Computed values

- Mg3MoN4 [I-42m]: AFQMC on cohesion (against r2SCAN) change in cohesive energy on going from DFT to auxiliary-field QMC -0.01 eV/atom
- tetragonal MgGa2S4 [I-4, #82]: AFQMC on cohesion (against r2SCAN+rVV10) change in cohesive energy on going from DFT to auxiliary-field QMC -0.05 eV/atom
- trigonal HgAs2O6 [P-31m, #162]: AFQMC on cohesion (against r2SCAN) change in cohesive energy on going from DFT to auxiliary-field QMC 0.07 eV/atom
- rhombohedral K3Cu3P2 [R-3m, #166]: AFQMC on cohesion (against r2SCAN+rVV10) change in cohesive energy on going from DFT to auxiliary-field QMC -0.23 eV/atom
- rhombohedral ZnGaPS [R3m, #160]: AFQMC on cohesion (against r2SCAN) change in cohesive energy on going from DFT to auxiliary-field QMC 0.07 eV/atom
- rhombohedral Cs2Ba2O3 [R-3m, #166]: AFQMC on cohesion (against r2SCAN) change in cohesive energy on going from DFT to auxiliary-field QMC -0.06 eV/atom
- tetragonal KAlTe2 [I4/mcm, #140]: AFQMC on cohesion (against r2SCAN+rVV10) change in cohesive energy on going from DFT to auxiliary-field QMC -0.09 eV/atom
- BaMg2O3 [Cmc21]: AFQMC on cohesion (against r2SCAN) change in cohesive energy on going from DFT to auxiliary-field QMC -0.07 eV/atom